According to rVV10, GaIn2P3 in I-4m2, No. 119 (-3% biaxial strain in the (110) plane) has an electron effective mass of 0.08 mₑ.
At the r2SCAN level, ZnCdIn4Se8 in C2 (+1% uniaxial strain along [001], other dimensions held) shows a directionally averaged hole effective mass (harmonic mean) of 0.359 mₑ, an elastic strain energy of 0.447 meV/atom and an axial stress under uniaxial loading (tensile positive) of 0.605 GPa.